Q: What does PBEsol give for CdZnGeO4 [Pmma] (remark: doubtful: it includes the strain energy of another functional's geometry)?
A: The heat of formation is -1.44 eV per atom.

Q: What does r²SCAN give for BaHfCr2O7 [Imma]?
A: The heat of formation is -2.65 eV per atom.

Q: What does MACE-MPA-0 (machine-learned potential) give for YAl3O6 [R3]?
A: The heat of formation is -3.22 eV per atom.

Task: estimate the optB86b-vdW result for PtAgSn2 [P-3m1].
Answer: heat of formation -0.31 eV per atom

Q: What does LDA give for W3NbS7Se [P3m1] (remark: doubtful: it includes the strain energy of another functional's geometry)?
A: The heat of formation is -1.02 eV per atom.

Q: What does PBE give for Zr4Al2CN [P-31m] (remark: doubtful: it includes the strain energy of another functional's geometry)?
A: The heat of formation is -0.98 eV per atom.

Task: estimate the PBE result for RuVO4 [Cmmm].
Answer: heat of formation -1.69 eV per atom

Task: estimate the r2SCAN+rVV10 result for zinc(II) selenide [P4/nmm] (remark: doubtful: it includes the strain energy of another functional's geometry).
Answer: heat of formation -0.63 eV per atom
In experiments on ZnSe (F-43m), the formation enthalpy is -163 kJ/mol (298 K).

Task: estimate the SCAN result for 4H-silicon carbide [P63mc] (remark: doubtful: it includes the strain energy of another functional's geometry).
Answer: heat of formation -0.34 eV per atom
Experimentally, it has a formation enthalpy of -66.6 kJ/mol, or -0.345 eV/atom (4H).

Task: estimate the RPBE result for GeSi2O6 [C2].
Answer: heat of formation -2.08 eV per atom

Q: What does MACE-MPA-0 (machine-learned potential) give for titanium trialuminide [Pmm2]?
A: The heat of formation is -0.24 eV per atom.
Experiment gives TiAl3 (I4/mmm) a formation enthalpy of -145.2 kJ/mol, or -0.37622 eV/atom (from fcc Al and alpha-Ti).

Task: estimate the PBE+U result for Ag2CrFeO4 [C2].
Answer: heat of formation -1.46 eV per atom